Simulation summary

Mg2Ag3Ga4 (space group C2/m)
functional: DFT-r2SCAN
plasma frequency: 6.57 eV
rms Fermi velocity: 10.4 ×10⁵ m/s
resistivity times mean free path: 12.6 ×10⁻¹⁶ Ω m²
lowest plasma frequency: 5.70 eV
highest plasma frequency: 7.45 eV
resistivity times mean free path along best axis: 10.4 ×10⁻¹⁶ Ω m²

FeInF6 (space group P-31c)
functional: r²SCAN+U
nearest neighbours (Fe–F): 1.94 Å
nearest neighbours (In–F): 2.08 Å

PtSe2O5 (space group C2/c)
functional: r²SCAN+rVV10
elastic constant (C46): -0.2 GPa

Sc2TaNbC4 (space group P2/m)
functional: DFT-r2SCAN
interband ε2 (3 eV): 9.6
interband ε2 (5 eV): 10